first intermediate in the aqueous cleavage of the Si-C bond of Si(OH)3-C(SiH3)3 (a cluster model of SiC or SiCO) by HF2⁻, 3 further explicit waters, etchant at 1 mol/L, associative path; at this point: adduct | B3LYP-D4/C-PCM | Si-C distance (bond to the leaving group): 1.907 Å | Si-F distance (new bond): 1.769 Å | angle between the new bond and the bond to the leaving group: 91 degrees
Pt(CH$_{2}$CHCH$_{2}$)$_{2}$ + SiH$_{2}$Cl$_{2}$ → Pt(CH$_{2}$CHCH$_{2}$)Cl + SiH$_{2}$ClCH$_{2}$CHCH$_{2}$ ligand-exchange transition state in the gas phase, singlet path, step 1 of 2 | ωB97X-D3(BJ) | Si-C distance (bond that the reaction forms): 2.83 Å | Si-C Mayer bond order (bond that the reaction forms): 0.16